According to r2SCAN, substitutional Pt on the Ta site in amorphous Ta₄₀W₃₅Si₂₅ (site average) (remark: not checked against measurements; a learned potential made the glass; only 2 sites gave a value; sites were chosen for an easy hop of the host's atom) has an E_b(solute–V_Ta), neighbouring pair, positive for attraction of 0.06 eV, a hopping barrier to a neighbouring vacant Ta site of 0.55 eV and a ΔQ relative to Ta self-diffusion (ΔE_m − E_b, vacancy mechanism, E_b > 0 for attraction) of -0.45 eV.
According to PBEsol on r²SCAN geometries, substitutional Be on the Ta site in amorphous Ta₅₀C₂₅N₂₅ (site average) (remark: not checked against measurements; a learned potential made the glass; only 1 site gave a value; sites were chosen for an easy hop of the host's atom) has an E_b(solute–V_Ta), neighbouring pair, positive for attraction of 0.08 eV and a ΔQ relative to Ta self-diffusion (ΔE_m − E_b, vacancy mechanism, E_b > 0 for attraction) of -1.43 eV.